First-principles data

| crystal | symmetry | system | method | remark | energy of formation [eV] |
|---|---|---|---|---|---|
| ordered Na0.5Li0.5ScTe2 | P4/mmm, No. 123 | neutral Te vacancy (next to 2 Li and 4 Sc), 32-atom supercell, referenced to the pure elements | PET-OMAD-S (machine-learned potential) | - | 3.0 |
| NbW | Cmmm, No. 65 | neutral O interstitial, in the tungsten-rich limit, using a cell of 32 atoms | PBE | - | -1.4 |
| Cd2Sb2O7 | Fd-3m, No. 227 | neutral Sb vacancy, 44-atom supercell, referenced to the pure elements | MACE-MPA-0+D3(BJ) (machine-learned potential) | - | 12.1 |
| ordered Ga0.5Al1.5NAs | R3m, No. 160 | neutral Al antisite on the Ga site, 32-atom supercell, referenced to the pure elements | PBEsol | - | -0.6 |
| RuIr | P-6m2, No. 187 | neutral Ru vacancy, in the ruthenium-rich limit, using a cell of 36 atoms | MACE-MPA-0 (machine-learned potential) | - | 2.0 |
| ordered In0.5Al0.5As0.5Sb0.5 | R3m, No. 160 | neutral As vacancy, 28-atom supercell, referenced to the pure elements | revTPSS | doubtful: it includes the strain energy of another functional's geometry | 1.2 |
| zinc-blende AlP | - | neutral P vacancy, in the phosphorus-rich limit, using a cell of 54 atoms | PET-OMat-S (machine-learned potential) | - | 3.8 |
| rock-salt TiN | - | neutral N vacancy, in the titanium-rich limit, using a cell of 54 atoms | PET-MAD-S 1.6 (machine-learned potential) | - | -1.4 |
| ordered Ge0.625Si0.375 | Cm, No. 8 | neutral Ge antisite on the Si site (site 1 of 6), in the germanium-rich limit, using a cell of 32 atoms | BLYP | doubtful: it includes the strain energy of another functional's geometry | 0.2 |
| CoNiSi | F-43m, No. 216 | neutral Ni antisite on the Co site, 24-atom supercell, referenced to the pure elements | PW91 | doubtful: it includes the strain energy of another functional's geometry | -0.4 |
| ordered Ge2.5Si0.5N4 | R-3m, No. 166 | neutral N vacancy (next to 4 Ge), 28-atom supercell, referenced to the pure elements | LDA | - | 3.4 |
| GeSiO4 | P21 | neutral O vacancy (site 1 of 4), 24-atom cell, from the pure elements | LAK | doubtful: it includes the strain energy of another functional's geometry | 5.4 |